Calculated properties

HSE06 run on interstitial Cl near the interface of HfO2/SiO2 on Si(001) (model 2), 1.7 Å into the amorphous SiO2 from interface 4, the lower (001) face of Si against SiO2, bonded to 1 Si at charge +1, bonded to 1 Hf + 1 Si at charge -1 (remark: one site in one model; its rebonding leaves an atom further out short of a bond) finished: total spin magnetic moment (q = 0) = 1 μB, d(Cl–Si), shortest bond of the Cl atom, q = 0 = 2.053 Å, intrinsic atomic orbital charge, Cl atom, q = 0 = -0.29 e, peak single-atom spin from Hirshfeld population analysis, on Si, in the 0 charge state = 0.51 μB
HISS run on C vacancy near the Al2O3/4H-SiC(0001) interface, 1.4 Å into the 4H-SiC from interface 1, the Si face, (0001), of 4H-SiC against Al2O3, at a site bonded to 4 Si, Fermi level at the VBM of 4H-SiC, against graphite (remark: one site in one model; the defect moves or rebonds away from this site; not converged with the cell's size; not checked against measurements) finished: formation energy (q = +4) = -1.13 eV, formation energy (q = +3) = -0.52 eV
HSE06 on r2SCAN geometries run on amorphous indium gallium zinc oxide with an atomic ratio of In:Ga:Zn = 5:1:6, O atom (neighbours Ga at 1.86 Å (which has 4 O), Ga at 1.92 Å (3 O), In at 2.11 Å (6 O); 3.03 Å from the defect) at an O vacancy with one H 2.7 Å away (charge -1; as H on metal; the missing O was bonded to 1 In, 1 Ga and 1 Zn; the metals nearest to the vacant site are Ga at 1.6 Å, Zn at 1.7 Å, In at 2.3 Å, Zn at 3.2 Å and Zn at 3.7 Å) (remark: such values missed their lab check; a learned potential made the glass; it may ionize in a larger cell; metals trap two of the electrons, and in HSE06 such forms are almost never as stable as charge +1) finished: ¹⁷O quadrupolar coupling constant C_Q = 5.27 MHz, quadrupolar asymmetry parameter η_Q = 0.41
r2SCAN ΔSCF run on sandwich of non-crystalline Ta2O5 between TiN(001) slabs (oxygen content raised by 5.2 atoms per nm²), Ti atom (bonded to 4 O at 1.82 to 2.06 Å and 1 N at 1.95 Å; bonded to the added O; 1.9 Å into the amorphous Ta2O5 from the electrode's outer plane) at interstitial O (1.8 Å into the amorphous Ta2O5 from the electrode's outer plane) in a stack (remark: atoms' shifts narrowly missed their lab check; one small model of the interface; includes a wider rearrangement of the stack; atoms move off their sites; a final state screened by an electron from the metal, up to 1 eV under the poorly screened one) finished: Ti 2p binding energy shift with respect to the same atom without the defect = 0.45 eV
r2SCAN on PBEsol geometries run on amorphous Mo60Si15O25 (a-Mo60Si15O25), amorphized by a melt-quench cycle (remark: a learned potential made the glass) finished: Mo share of the Fermi-level PDOS (approx.) = 94 %, Si share of the Fermi-level PDOS (approx.) = 1 %, O share of the Fermi-level PDOS (approx.) = 4 %
r2SCAN run on additional C atom in a-Ru72B28, in one cell, at the highest saddle of the easiest endless path, with nearby atoms Ru 1.89, Ru 1.90, Ru 2.05, Ru 2.13, Ru 2.31 Å away (remark: a learned potential made the glass) finished: AIM charge of C = -0.67 e, approximate volume change per added C atom = 7.0 Å³, displacement of the most displaced host atom (B) = 0.70 Å
r2SCAN run on vacant Ge site near the interface between a SiO2 layer and the underlying Si0.5Ge0.5(001) held at the in-plane lattice constant of Si, 4.9 Å into the Si0.5Ge0.5 from interface 2, site bonded to 2 Ge and 2 Si, Fermi level set to the Si0.5Ge0.5 valence-band maximum, relative to Ge (remark: one site in one model; not checked against measurements) finished: formation energy (q = 0) = 3.15 eV, formation energy (q = -3) = 4.43 eV
r2SCAN on HSE06 geometries run on cubic BN, Cr_B center, charge -2, spin 5/2, about Td symmetry, nucleus: B with 4 N at 1.55 to 1.57 Å, 4.41 Å from the atom with the most spin, mean of 12 alike (remark: in a test radical the isotropic part was over 25% off the all-electron value) finished: isotropic hyperfine parameter a for ¹¹B = 0.34 MHz, ¹¹B anisotropic hyperfine constant b (A∥ = a + 2b) = 0.23 MHz
r2SCAN+rVV10 run on bare MgO(100) surface, ligand transfer O* + SOBr2 → O-SOBr* + Br*, which hands Br to a top Mg atom (originally bonded to 5 O), 1.41 nm^2 surface supercell (remark: the ligand ends on another atom) finished: zero-point correction to ΔE_r, infinitely separated reactants to product = 0.04 eV
r2SCAN run on NiSi2 (Fm-3m), Ir migration by the vacancy mechanism, on Ni's site, paired with a vacancy of Ni finished: Bader atomic charge of iridium in the transition-state configuration = -1.47 e, magnetic moment of Ir at the transition state = 0 μB, saddle-point relaxation volume = 8.0 Å³, minimum Ir-Si distance at the transition state = 2.34 Å, minimum Ir-Ni distance at the transition state = 2.53 Å
HSE06 on r2SCAN+rVV10 geometries run on Hf0.5Zr0.5O2:Ba (Pca2₁, 3.12% cation-site substitution, 1.56% of O sites vacant for charge balance), ε = -3% (biaxial), (111) film, Zr16Hf15BaO63 SQS supercell, uniform P reversal, oxygen moving across the cation planes via a Pbcm structure finished: calculated band-gap energy (at the transition state) = 5.18 eV
LAK on r2SCAN geometries run on amorphous ternary oxide containing indium and zinc in a mole ratio of 1 to 5, Zn atom (bonded to 5 O; 3.57 Å from the defect) at an O vacancy (charge 0; the missing O was bonded to 1 In and 3 Zn; nearest metals Zn at 1.6 Å, Zn at 2.1 Å, Zn at 2.3 Å, In at 2.6 Å and Zn at 3.3 Å) (remark: such values missed their lab check; a learned potential made the glass) finished: ⁶⁷Zn quadrupolar coupling constant C_Q = 8.6 MHz
LAK on r2SCAN geometries run on amorphous indium gallium zinc oxide with an atomic ratio of In:Ga:Zn = 5:1:3, O atom (bonded to 1 In, 1 Ga and 2 Zn at 1.93 to 2.27 Å), quenched sample no. 5, free of defects (remark: such values missed their lab check; a learned potential made the glass) finished: ¹⁷O quadrupolar coupling constant C_Q = 2.11 MHz
binary-encounter-Bethe (BEB) theory on G0W0 levels//ωB97X-D3(BJ) run on gaseous SiH3, name: silyl radical (remark: not checked against measurements) finished: total cross section for ionization by electron impact at 70 eV = 4.94 Å², total cross section for ionization by electron impact at 100 eV = 4.51 Å², total cross section for ionization by electron impact at 200 eV = 3.26 Å², total cross section for ionization by electron impact at 500 eV = 1.78 Å², total cross section for ionization by electron impact at 1000 eV = 1.05 Å²
LAK with a full core hole on r2SCAN geometries run on amorphous indium gallium zinc oxide with an atomic ratio of In:Ga:Zn = 4:2:3, O atom (of those within 4 Å) whose 1s level changes most at an O vacancy (charge +2) (remark: such values missed their lab check; a learned potential made the glass; some sites aren't minima in HSE06; some sites include a lasting rearrangement of the glass) finished: average O K-edge XAS onset for the 3 atoms with 3 In and 1 Zn nearest neighbors (σ_abs = 0.25 Mb, 1 eV broadening, calibrated against the measured peak of ZnO) = 530.78 eV, centroid of the O K-edge X-ray absorption spectrum between 528 and 548 eV, broadened by 1 eV, aligned to the experimental peak of ZnO and averaged over 24 sites = 538.37 eV, center of gravity of the O K-edge absorption spectrum between 528 and 548 eV (broadened by 1 eV, calibrated against the measured peak of ZnO, lowest of 24 sites) = 537.91 eV, center of gravity of the O K-edge absorption spectrum between 528 and 548 eV (broadened by 1 eV, calibrated against the measured peak of ZnO, highest of 24 sites) = 538.98 eV, site-to-site scatter of the normalized first moment of the O K-edge absorption spectrum (1σ, 24 sites) = 0.28 eV, O K-edge NEXAFS centroid position (528 to 548 eV, broadened by 1 eV, energy axis calibrated on the experimental ZnO peak, mean of the 5 absorbing sites with a first coordination shell of 2 In, 1 Ga and 1 Zn) = 538.50 eV
r2SCAN+rVV10 run on Si(100)-(2×1), with one H on each dimer atom, band of the C-H stretch of CH bonded to two C and Hf (8 modes per cell) at the reacting site after the step Si-H* + Hf(MeCp)2Me(OMe) → Si-Hf(MeCp)2(OMe)* + CH4, 1.2 nm² cell (remark: the product may have lower forms) finished: lowest harmonic normal-mode frequency within the band = 3190 cm⁻¹, harmonic vibrational frequency of the band's highest mode = 3233 cm⁻¹
LAK on r2SCAN geometries run on amorphous Ga-Zn oxide (Ga:Zn = 2:1), Ga atom (bonded to 5 O at 1.84 to 2.02 Å), defect-free, quenched sample 7 (remark: such values missed their lab check; a learned potential made the glass) finished: ⁷¹Ga quadrupolar coupling constant C_Q = -17.5 MHz
ωB97M-V/SMD//B3LYP-D4 run on the aqueous cleavage of the Si-C bond of SiF3-CH2OH (a cluster model of a low-k film, as made or after a plasma) by HF2⁻, 3 further explicit waters, etchant at 1 mol/L, associative path (remark: this method missed its lab check; the change with temperature is unreliable) finished: free energy of activation ΔG_act (80 °C, max. rise from reactants or any prior minimum) = 106.1 kJ/mol, per-bond log10 TST rate (rate in s⁻¹) for 1 M etchant at T = 80 °C = -2.8
transition-state theory on PBEsol with r2SCAN+rVV10's prefactor run on a single Mn adatom on Nb(100) (remark: the same calculation in r2SCAN+rVV10 missed its lab check on barriers; functionals disagree on its spin; the prefactor is assumed, and may be tenfold off) finished: per-path rate constant for adatom exchange with a surface atom at 25 °C = 3.1e-15 s⁻¹, per-path rate constant for adatom exchange with a surface atom at 100 °C = 8.6e-10 s⁻¹, per-path rate constant for adatom exchange with a surface atom at 250 °C = 0.0013 s⁻¹, per-path rate constant for adatom exchange with a surface atom at 400 °C = 3.7 s⁻¹
r2SCAN+rVV10 run on tetragonal (P42/nmc) ZrO2 with Pr on 12.5% of the cation sites and compensating vacancies on 3.12% of the O sites, stress-free, one quasi-random Zr28Pr4O62 cell finished: density (ρ) = 6.186 g cm⁻³, effective polar phonon frequency = 239 cm⁻¹
r2SCAN+rVV10 run on bare Pt(111), reaction Ni(CO)4 → Ni(CO)3* + CO* (dissociative adsorption), 1.07 nm² cell (remark: its electronic state is in doubt) finished: d(Ni–C) at the TS (bond cleaved) = 2.36 Å, ν_i(TS), lower bound = 97 cm⁻¹
r2SCAN+rVV10 run on Ru(0001)-(2×2) with 0.25 ML of O in hcp sites, Ga atom (bonded to 3 Cl, and to O of the surface) of intact adsorbed GaCl3, areal coverage of 0.99 per square nanometer (remark: at best metastable, as a reacted form is lower) finished: min. Ga-Cl bond distance = 2.12 Å, length of the longest gallium–chlorine bond = 2.29 Å, d(Ga–O_surf) = 1.90 Å, vertical offset Δz from the highest non-H atom of the pre-adsorption surface = 1.9 Å
r2SCAN+rVV10 run on m-ZrO2 (-111) slab in vacuum (P21/c, 6 cation layers), bare surfaces, 1 Hf at Zr sites per 44 Å² cell, dopants in the surface cation layer (remark: not checked against measurements; the k-mesh can miss a band edge) finished: ionisation potential of the dopant-side surface = 6.87 eV, VBM depth below the far-side vacuum level = 6.82 eV, electron affinity (E_vac − E_C), near-dopant face = 3.00 eV, electron affinity χ on the far side of the film = 2.95 eV, calculated band-gap energy (counting any surface states) = 3.86 eV
r2SCAN run on cubic In2O3, Sn_In-V_In complex, on In bonded to 6 O at 2.18 Å on average and In bonded to 6 O at 2.19 Å on average, magnetization 2 μB per cell at charge +2 and 1 μB per cell at charge +1 (remark: one charge would lose its carrier to a band; the host also self-traps holes; such energies were too low in their lab check) finished: Franck-Condon photoionization energy for hole release from charge +2 = 0.56 eV
PBEsol run on (101)-oriented alpha-cristobalite SiO2 with 4.9 Q3 Si-OH surface sites per nm², band of the Si-O stretch of OH bonded to Si (mixed with the bend of OH bonded to Si; motion of the slab's own bonds; the lower in wavenumber of 2 such; one mode per cell) at the reacting site after the step O-H* + Hf(MeCp)2Me(OMe) → O-Hf(MeCp)2Me* + MeOH, supercell cross-section 1.6 nm² (remark: not checked against measurements; the product may have lower forms) finished: I_IR per cell (E ⊥ surface) = 63 km/mol
rev-vdW-DF2 run on reaction Ni(tmeda)Cl2* + AlCl2* → Ni(tmeda)Cl* + AlCl3* on Al-terminated Ni2Al3(10-11), tmeda: tetramethylethylenediamine (remark: this method missed its lab check) finished: activation barrier with respect to the separately adsorbed reactants = 0.24 eV
r2SCAN+rVV10 run on slab model of the orthorhombic Pca21 HfO2 (100) surface (free-standing, 6 cation layers), polar axis: c, adsorbed H2O: 1 per face, cell area: 25 Å² (remark: this method missed its lab check; the bare film is only metastable) finished: ΔE per adsorbed H2O with respect to the clean film (negative when adsorption is favored) = -2.191 eV
r2SCAN run on O vacancy near the Al2O3/As-terminated In0.5Ga0.5As(001) interface, 1.3 Å into the amorphous Al2O3 from interface 2, the lower As-terminated (001) face of In0.5Ga0.5As against Al2O3, at a site bonded to 3 Al, Fermi level at the VBM of In0.5Ga0.5As, against O2 molecules (remark: one site in one model; includes a wider rearrangement of the stack; not checked against measurements) finished: formation energy (q = +1) = 6.19 eV
r2SCAN on r2SCAN+rVV10 geometries run on bare GaN(10-10), C atom (bonded to H and 2 C; C-C 1.38 to 1.39 Å; one of 2 alike) of intact adsorbed pyridine, coverage 1.01 per nm² (remark: less sure, as electrons probably drifted into a level that the hole pulls down) finished: Bader charge of C with the core hole (hole charge included) = -1.24 e, ΔN_Bader of the adsorbate (core-hole state minus ground state, overestimates charge transfer) = 0.19
PBEsol on r2SCAN geometries run on WN (Pm-3m), Nb migration by the interstitial mechanism (remark: not checked against measurements; a lower path may be missing) finished: energy barrier for migration parallel to [001] = 7.04 eV, upper limit on the migration energy for diffusion in all three dimensions = 7.68 eV, solution energy at the highest saddle point, relative to bulk Nb = 5.93 eV
binary-encounter-Bethe (BEB) theory on G0W0 levels//ωB97X-D3(BJ) run on gaseous SCl2, name: sulfur dichloride (remark: not checked against measurements) finished: electron energy at the peak of the ionisation cross section = 67 eV
B2GP-PLYP-D3(BJ)//ωB97X-D3(BJ) run on the gas-phase dissociative ionization e⁻ + AsMe2(NiPr2) → AsMe2 + NiPr2⁺ (rearranged) + 2 e⁻ (remark: not checked against measurements) finished: reaction threshold energy from thermochemistry at 0 K = 6.96 eV